| crystal | case | functional | remark | (+2/+1) charge transition level above the VBM of amorphous InGaZnO4 [eV] | trap level (+2/+1) below E_C of a-InGaZnO4 [eV] | (+2/+1) charge transition level above the VBM of amorphous SiO2 [eV] | trap level (+2/+1) below E_C of a-SiO2 [eV] |
|---|---|---|---|---|---|---|---|
| O vacancy in the vicinity of the a-InGaZnO4/a-SiO2 interface (model no. 2) | 2.9 Å from interface 1 in a-SiO2, coordinated by 2 Si | HSE06 hybrid DFT | one site in one model; a metastable level; the defect moves or rebonds away from this site; includes a wider rearrangement of the stack; not converged with the cell's size; this method missed its lab check | 2.30 | 0.32 | 3.62 | 3.86 |